Computed values

r²SCAN+rVV10 run on CoC4N2H4Cl2, 2D slab (remark: doubtful: the cell isn't fully relaxed) finished: electron affinity χ = 4.33 eV
DFT (r2SCAN) run on stannite Cu2CdSiTe4 [I-42m], platinum incorporated on the cadmium sublattice, 1 out of 4 finished: ΔE_sub = 1.31 eV
OFR2 run on Ti2TaC2N [P-3m1], neutral carbon vacancy, calculated in a cell of 24 atoms finished: D(E) averaged from about 0.4 eV below to about 0.4 eV above EF = 0.356 states/eV per atom
r²SCAN+rVV10 run on Sn2As2Se5 [P-3m1], bromine incorporated on the selenium sublattice (next to 3 As), 1 out of 20 (remark: doubtful: the cells may differ in a second way, such as a distortion that only some of them made, so their differences needn't come from the stated change) finished: ΔE_sub = -0.09 eV
r²SCAN+D3(BJ) run on Mo4ReS8Se2 [Cm] finished: V/N = 18.3 Å³/atom
r²SCAN+D3(BJ)-ATM run on Pd5Ag4Zn intermetallic [P4/mmm], (1 1 0) facet, 6.0 Å thin film finished: workfunction = 4.79 eV
hybrid DFT (HSE06) run on C15 NbCo2 [Fd-3m], tungsten incorporated on the niobium sublattice, 1 out of 8 finished: D(E) averaged from about 0.4 eV below to about 0.4 eV above EF = 0.832 states/eV per atom
DFT (r2SCAN) run on rhodium germanide RhGe4 [P3121], (10-10) facet, 8.9 Å thin film finished: workfunction = 4.55 eV
hybrid DFT (HSE06) run on strontium silver zirconium sulfide Sr2Ag2ZrS5 [C2/m], (0 1 0) facet, 7.7 Å thin film finished: electron affinity χ = 3.15 eV
DFT (r2SCAN) run on Zn2SnO4 [Cmmm], P substituting for O (3-fold site), 1 in 16 finished: theoretical largest eigenvalue gap in the neighborhood of the Fermi level = 0.240 eV, theoretical energy gap between occupied and unoccupied states = 0.000 eV
hybrid DFT (HSE06) run on magnesium aluminum selenide MgAl2Se4 [I-42m], bromine incorporated on the selenium sublattice, 1 out of 20 finished: theoretical largest eigenvalue gap in the neighborhood of the Fermi level = 2.629 eV, theoretical energy gap between occupied and unoccupied states = 0.000 eV
PET-MAD-S 1.6 (machine-learned potential) run on BaAg2InSe4 [I-42m] finished: VRH shear modulus G = 16.23 GPa, VRH Young's modulus = 43.33 GPa, stiffness matrix element C11 = 80.38 GPa, stiffness matrix element C12 = 54.02 GPa, stiffness matrix element C13 = 26.34 GPa, stiffness matrix element C33 = 48.10 GPa
r²SCAN+SOC run on AuCu2InS4 [I-42m], neutral Au vacancy, 32-atom cell, from the pure elements finished: E_f = 0.91 eV
DFT-LDA run on Pb8S4Se3Te [P-1], neutral selenium vacancy (site 2 of 2), calculated in a cell of 32 atoms finished: theoretical energy gap between occupied and unoccupied states = 0.134 eV
SevenNet-0+D3(BJ) (machine-learned potential) run on sodium silver chloride Na4AgCl5 [C2/m], tellurium incorporated on the chlorine sublattice (site 2 of 3), 1 out of 15 finished: ΔE_sub = 3.66 eV
DFT (PBEsol) run on cadmium mercury zinc selenide Cd2HgZn3Se6 [P3m1] finished: stiffness matrix element C33 = 106.3 GPa, stiffness matrix element C44 = 15.87 GPa, Hill-averaged Poisson ratio = 0.348
rVV10 run on LaH2I [P-3m1], 2D slab, 2 layers thick finished: electron affinity χ = 4.03 eV
WC run on TaVSi [P-62m], neutral V-on-Ta antisite, 27-atom cell finished: D(E) averaged from about 0.4 eV below to about 0.4 eV above EF = 0.758 states/eV per atom, spin polarization around the Fermi energy = -16.89 %, total spin moment ms of the cell = 8.57 Bohr magnetons, highest spin moment of any atom = 0.975 Bohr magnetons
DFT (r2SCAN) run on titanium vanadium chromium nitride Ti4VCrN6 [C2/m], neutral nitrogen self-interstitial, calculated in a cell of 24 atoms (remark: doubtful: the cells may be in different spin or electronic states, so their differences needn't come from the stated change) finished: D(E) averaged from about 0.4 eV below to about 0.4 eV above EF = 0.366 states/eV per atom, spin polarization around the Fermi energy = -1.77 %, total spin moment ms of the cell = 4.092 Bohr magnetons
DFT (PBEsol) run on barium magnesium zinc germanide BaMg2Zn2Ge2 [R-3m] (remark: without LO-TO splitting) finished: highest optical phonon frequency at Γ = 285 cm^-1
DFT (r2SCAN) run on Sr2CuGaO3S(1 0 0) [P4/nmm], 3.8 Å thin film finished: average distance from each atom to its closest neighbor = 2.107 angstrom, height difference between the highest and lowest nuclei in the film = 4.865 angstrom, closest atom–atom distance = 1.836 angstrom
BEEF-vdW run on Ta2AuAl intermetallic [P4/mmm] finished: lowest ω_opt(Γ) (< 0 if imaginary) = 84.78 cm^-1
DFT (PBEsol) run on Sc3NiZn2 intermetallic [P4/mmm], (1 1 0) facet, 9.1 Å thin film finished: surface energy per unit area = 1.44 J/m2
DFT (r2SCAN) run on rubidium strontium antimonide RbSrSb [P4/nmm], (1 0 0) facet, 8.4 Å thin film finished: theoretical minimum direct band gap = 0.989 eV